4H-SiC (#186), point defect Ga_{Si}, hexagonal Si site, spin moment 1 μB in charge state 0 and 0 μB in charge state -1 by HISS (remark: this method missed its lab check) -> transition level above valence band (0/-1) 0.37 eV, transition level below conduction band (0/-1) 3.31 eV; vs measured: SiC (4H, P63mc): defect level above the valence band 0.3 eV (for Ga, acceptor), defect level above the valence band 267 meV (for Ga, acceptor, cubic site, photoluminescence)
monoclinic HfO₂ (#14), point defect Os_{Hf}, spin magnetic moments of 2 and 3 μB in charge states +2 and +1, respectively by r2SCAN (remark: this method missed its lab check) -> transition level above valence band (+2/+1) 0.87 eV, transition level below conduction band (+2/+1) 3.72 eV
vanadium on Mo's site in free-standing monolayer MoS2 (2H) under 2% biaxial compression by dielectric-dependent range-separated hybrid r2SCAN (remark: such values missed their lab check) -> transition level above valence band (+1/0) 0.13 eV, transition level below conduction band (+1/0) 2.89 eV, transition level relative to the vacuum level (+1/0) -6.45 eV, transition level above valence band (0/-1) 1.00 eV, transition level below conduction band (0/-1) 2.02 eV, transition level relative to the vacuum level (0/-1) -5.58 eV
β-Si₃N₄, Hᵢ–B_{Si} complex, M_tot = 0 μ_B at q = 0, M_tot = 1 μ_B at q = -1, metastable state at q = 0 by r2SCAN (remark: one charge is never the lowest (negative U); this method missed its lab check) -> transition level above valence band (0/-1) 3.97 eV, transition level below conduction band (0/-1) 1.01 eV